Computed values

Formula	Space group	Case	Functional	Result
strontium rhodium phosphide SrRh2P2	I4/mmm	neutral native phosphorus interstitial, 25-atom host supercell	r2SCAN meta-GGA	DOS within ~0.4 eV of EF 0.607 states/eV per atom
BaAuAl2Ge	I4mm	(100) surface, 6.6 Å film	PET-MAD-S 1.6 (machine-learned potential)	surface formation energy 1.00 J m⁻²
niobium sulfide Nb3S4	P-3m1	substitutional molybdenum impurity at the niobium site (site 1 of 2), 1/12 substitution	HSE06+D3(BJ)	DOS within ~0.4 eV of EF 0.255 states/eV per atom
KICl2	R-3m	substitutional tellurium impurity at the iodine site, 1/7 substitution	r2SCAN meta-GGA	cell spin magnetic moment 1 μ_B; maximum spin magnetic moment on a single atom 0.463 μ_B